formula & space group & system & measured & functional & remark & result \\
\hline
CsIF & I4/mmm & (110) surface, 6.2 Å film & - & HSE12 & - & calculated smallest direct gap 3.817 eV \\
ZrHf$_{5}$N$_{6}$ & Cm & neutral point defect v$_{N}$ (site 4 of 6), 36-site supercell & - & r2SCAN meta-GGA & - & average nearest-neighbor outward relaxation at the defect site 0.020 Å; maximum host-atom displacement 0.079 Å \\
calcium iridate (CaIrO$_{3}$) & Cmcm & - & - & DFT (PBEsol) & doubtful & index of refraction n for 589 nm light 2.580; extinction coefficient at 589 nm 0.069; index of refraction n for 193 nm light 2.096 \\
AgLa$_{2}$Si & P2$_{1}$/m & neutral point defect Si$_{i}$, 32-atom host supercell, chemical potentials taken from the elemental phases & - & DFT-LDA & doubtful: it includes the strain energy of another functional's geometry & formation energy -0.57 eV \\
HfRh6Al5 & Cmmm & (010) surface, 12.6 Å film & - & DFT (PBEsol) & - & specific surface energy 2.00 J m-2 \\
TiRu$_{2}$PbO$_{6}$ & R3 & - & - & r2SCAN+rVV10 & - & DOS near E$_{F}$ (about ±0.4 eV) 0.405 states/eV per atom; spin polarisation near the Fermi level -78.78 %; maximum site-projected spin moment 0.802 μ_B \\
Sc3RuPt2 & - & (10-10) film, about 12 Å thick ({211} on the underlying cubic axes), with Cu for the outermost Pt & - & HSE06 hybrid DFT & doubtful & DOS near E$_{F}$ (about ±0.2 eV) 0.431 states/eV per atom \\
SnZn$_{2}$SiN$_{4}$ & Pmn2$_{1}$ & point defect Ga$_{Si}$, 1 in every 4 substituted & - & HSE06 hybrid DFT & - & calculated widest gap in the density of states around E$_{F}$ 2.325 eV; calculated electronic gap between occupied and empty levels 0.000 eV \\
Cd6TeS4Se & Cm & - & - & DFT-LDA & doubtful & m$_{h}$* (harmonic average over directions) 0.208 m_e \\
zinc(II) sulfide (ZnS) & P3m1 & point defect Bi$_{S}$ (site 7 of 8), 1 in every 24 substituted & undoped ZnS (β (cubic)): band gap 3.6 eV (direct) & DD-RSH-CAM & doubtful: a missing or small moment may come from starting with too little spin, or none & calculated widest gap in the density of states around E$_{F}$ 1.726 eV; net magnetic moment of the simulation cell (spin only) 0.000 μ_B; maximum site-projected spin moment 0.000 μ_B \\
Mg12Ag2AlGa & Cmmm & - & - & HSE06 hybrid DFT & doubtful: it includes the strain energy of another functional's geometry & E$_{form}$ -0.05 eV/atom \\
AlIn$_{4}$P$_{5}$ & I$\bar{4}$m2 & - & - & HSEsol & - & electron effective mass m* 0.11 m_e \\